Computed values

Q: What does PBEsol give for Mg2Hg2Te3Se [Pm]?
A: The incompressibility is 41 GPa.

Task: estimate the r²SCAN result for CsInF3 [R-3].
Answer: incompressibility 38 GPa

Task: estimate the rVV10 result for monoclinic NbWSe2Te2 [Cm].
Answer: incompressibility 43 GPa

Q: What does PBEsol give for trigonal V2Mo3Cr4 [P-3m1]?
A: The incompressibility is 261 GPa.

Q: What does rVV10 give for monoclinic Nb2WS5Se [Cm]?
A: The incompressibility is 52 GPa.

Q: What does PET-OMat-S+D3(BJ) (machine-learned potential) give for CuAu-ordered copper indium sulfide [P-4m2]?
A: The incompressibility is 73 GPa.
Experimentally, CuInS2 (chalcopyrite, I-42d) has a bulk modulus of 71.1 GPa.

Task: estimate the PBEsol result for tetragonal LaIr4Ge6 [I-42m].
Answer: incompressibility 164 GPa

Task: estimate the PET-OMAD-S (machine-learned potential) result for ScTi3AsP [Amm2].
Answer: incompressibility 125 GPa

Q: What does HSE06 give for trigonal Nb2W3Si3C8 [P3m1]?
A: The incompressibility is 228 GPa.

Task: estimate the HSE06 result for rhombohedral CsKO8BrCl [R3m].
Answer: incompressibility 13 GPa

Task: estimate the PBEsol result for orthorhombic RhCu5 [Cmmm].
Answer: incompressibility 185 GPa

Q: What does PBEsol give for trigonal Ti3Pd4In2 [P-3m1]?
A: The incompressibility is 153 GPa.